First-principles data

We ran DFT (r2SCAN) on Y2TiAg6 in P6/mmm (remark: doubtful: it includes the strain energy of another functional's geometry) and found that its formation energy is -0.06 eV atom⁻¹.
We ran PET-OMat-S (machine-learned potential) on Sc2Zr3Co2 in C2/m and found that its formation energy is -0.23 eV atom⁻¹.